Crystal	Symmetry	System	Functional	Remark	Result	experimental value
Sr2HfSe4	I4/mmm	-	SevenNet-l3i5 (machine-learned potential)	-	V/N 29.9 Å³ per atom	-
BeHg2Zn2Te5	R3m	-	PBEsol	-	conduction-band effective mass 0.04 m₀	-
Zr3NbC4	Cmmm	-	SCAN+rVV10	-	electronic density of states near the Fermi level (within about 0.2 eV) 0.215 states/eV per atom	-
Ti3Au	P4/mmm	-	HSE06	-	minimum optical phonon frequency ω_min at the Γ point (imaginary modes negative) 103.6 cm^-1	-
Ga6P2As3Sb	P-4m2	+3% biaxial strain parallel to (001), zero out-of-plane strain	LAK	-	theoretical band gap E_g 0.88 eV	-
hafnium titanate (HfTiO4)	I41md	-	HSE06	-	theoretical E_g^dir 4.161 eV	-
Sn2CN4	Aea2	+2.4% uniaxial strain along [001]	r²SCAN	-	longest N bond length in the first coordination shell 2.046 Å; avg. transverse strain ε_T -0.171 %	-
Ba3InO5	I4/mcm	-	HSE06	-	theoretical band gap E_g 0.00 eV	-
WPt3Zn2	P4/mmm	-	r2SCAN-L	-	formation energy from the elements -0.43 eV per atom	-
Ba2ZrTaO6	P4/mmm	-	r2SCAN+D3(BJ)	-	electronic density of states near the Fermi level (within about 0.2 eV) 0.219 states/eV per atom	-
La2AlNiO6	C2/m	-	r²SCAN	-	density 6.825 g/cm3; mean nearest-neighbour distance 1.988 Å; a 9.415 Å; unit-cell parameter b 5.328 Å; lattice constant c 5.371 Å; cell angle beta (conventional cell) 123.9 °	-
Pd2Fe7	P-31m	-	PBEsol	doubtful: the cells may be in different spin or electronic states, so their differences needn't come from the stated change	minimum optical phonon frequency ω_min at the Γ point (imaginary modes negative) -26.53 cm^-1	-
Ga4Al2P5Sb	P3m1	-	PBEsol	without LO-TO splitting	highest phonon wavenumber at q = 0 (without LO–TO splitting) 435 cm^-1	-
ZrTiZn	P4/nmm	-	PBEsol	-	formation energy from the elements -0.16 eV per atom	-
SrCuGe	P-6m2	-	PET-OMat-S (machine-learned potential)	-	V/N 23.7 Å³ per atom	-
wolframite-type scandium tantalate	P2/c	-	PBEsol	-	theoretical band gap E_g 4.13 eV	-
HfMoC2	R3m	-	BLYP	-	theoretical band gap E_g 0.00 eV	-
Al2STe2	Imm2	-	PBEsol	-	V/N 28.4 Å³ per atom	-
Tl3AsSe3	R3m	-	HSE03	-	theoretical E_g^dir 1.281 eV	band gap = 1.3 eV
Al4P3As	R3m	(0001) plane strained biaxially by -1.5%	WC	-	theoretical band gap E_g 1.06 eV	-
LaCuSn	F-43m	-	r²SCAN	without LO-TO splitting	highest phonon wavenumber at q = 0 (without LO–TO splitting) 146 cm^-1	-
TaHf3C4	Pm-3m	-	r2SCAN-L	-	formation energy from the elements -1.04 eV per atom	-
ZrVNb2N4	Pmm2	on the lattice of ZrTaNb2N4	WC	-	electronic density of states near the Fermi level (within about 0.2 eV) 0.480 states/eV per atom	-
FrLiHgSe2	I-4m2	-	r²SCAN	-	a 4.440 Å; lattice constant c 15.02 Å; density 6.599 g/cm3; mean nearest-neighbour distance 2.928 Å; average distance d_avg from Se to the 4 nearest atoms 2.698 Å	-